Crystal & Space group & System & Functional & Remark & Result \\
\hline
La2Re2O7 & Fd-3m & - & r2SCAN meta-GGA & - & largest atomic magnetic moment 1.42 Bohr magnetons; magnetization 0.00 T; FM stabilisation energy against the most favourable competing order -111 meV per magnetic atom \\
Co3Ni4B3 & P63mc & - & DFT (PBEsol) & - & incompressibility 259 GPa \\
AlB2-type ThNi$_{2}$ (11$\bar{2}$2) surface & - & spin-restricted & r2SCAN meta-GGA & - & work function 3.33 eV \\
CaMnO$_{3}$ (001) surface & Pnma & - & r²SCAN+U & - & surface energy γ 1.40 J/m2 \\
MgFeAg$_{2}$ & Pmma & - & r2SCAN meta-GGA & the magnetic order is undecided & magnetization M 0.71 μ_B/atom \\
Zr$_{2}$NbN$_{3}$ & R3m & - & the RPA on the bulk modulus (on r²SCAN's orbitals) & - & bulk modulus in the random-phase approximation 281 GPa \\
CsCuTe$_{4}$ & P2$_{1}$2$_{1}$2$_{1}$ & - & r²SCAN+rVV10 & - & shear modulus μ 12 GPa; modulus of elasticity 30 GPa \\
Ti$_{11}$Co$_{2}$NiC$_{11}$ & P4/mmm & - & r2SCAN meta-GGA & - & cell volume per atom 10.3 Å³/atom \\
LaSc3Si3 & Immm & - & r2SCAN meta-GGA & - & mass density 3.95 g/cm³; E$_{hull}$ (compound itself excluded from the hull) 175 meV/atom; cohesive energy 4.95 eV per atom; density of states at the Fermi energy 0.61 per eV per atom \\
CrTiMoO6 & P42nm & - & r²SCAN+U & - & calculated band gap 1.13 eV \\
As$_{2}$Te$_{3}$ & R3c & orbitals: As Te & r²SCAN+D4 & - & calculated difference between the minimum direct gap and the fundamental band gap of the freestanding monolayer 0.10 eV; IP of the freestanding monolayer 5.32 eV; vacuum-level shift from one side of a freestanding layer to the other 0.38 eV; calculated bulk-to-monolayer band-gap widening 0.67 eV; net sheet magnetisation of a free-standing layer 0 μB per nm² \\
Th2W2O7 & Fd-3m & - & r²SCAN+U & - & magnetization M 0.00 μ_B/atom \\